Q: What does PET-OMat-S (machine-learned potential) give for Gd2MoO6 (I-42m) (remark: without LO-TO splitting)?
A: The maximum zone-center phonon frequency (no LO-TO splitting) is 879 1/cm.

Q: What does PBEsol give for tetragonal TaP (#109) (+1.5% biaxial strain in the (100) plane)?
A: The optical reflectance for 589 nm light is 49.84 %, the refractive index at a wavelength of 589 nm is 4.312, the refractive index at a wavelength of 193 nm is 2.457 and the extinction coefficient at 193 nm is 2.700.

Q: What does TM give for orthorhombic HfTiVN4 (#36)?
A: The N(E) within ~0.4 eV of E_F is 0.300 states/eV per atom.

Task: estimate the HSE06 result for tetragonal VCrPt6 (#123).
Answer: E_form -0.53 eV atom⁻¹

Q: What does M06-SX give for cubic Cs2NaFeBr6 (#225) (remark: not the ground state; doubtful: the result may have an error that comes from the set-up or the analysis)?
A: The CBM effective mass is 0.85 m_0.

Q: What does PBEsol give for orthorhombic Ta6W5Nb (#71) (-1% biaxial strain in the (001) plane)?
A: The N(E) within ~0.4 eV of E_F is 0.826 states/eV per atom, the strain energy per atom is 3.527 meV per atom and the mean in-plane normal stress in the tension-positive convention is -3.429 GPa.

Q: What does HSE06 give for SiO2 (P1) (+2% uniaxial strain along [100], other dimensions held)?
A: The CBM effective mass is 0.58 m_0.
Experiment gives SiO2 (amorphous) an electron mass of 0.5 m_e (film, tunnelling effective mass, thermally grown thin oxide, Fowler-Nordheim tunnelling).

Task: estimate the PET-OMat-S (machine-learned potential) result for IrCo2Ni8 (C2/m).
Answer: lowest optical phonon frequency at Γ (imaginary shown as negative) 127.6 1/cm

Q: What does N12 give for orthorhombic Ti2SiGeO8 (#51)?
A: The CBM effective mass is 0.85 m_0.

Q: What does r2SCAN give for trigonal AgLaPt2Al2 (#164)?
A: The mean atomic volume is 19.3 Å³/atom.

Q: What does r2SCAN+D3(BJ) give for CO2 (P42/mnm) (at 1.5 GPa)?
A: The lowest optical phonon frequency at Γ (imaginary shown as negative) is 124.2 1/cm.

Q: What does EAM (force field) give for Co2Ni2Cu3 (Imm2) (-1.5% uniaxial strain along [001])?
A: The mean atomic volume is 11.3 Å³/atom.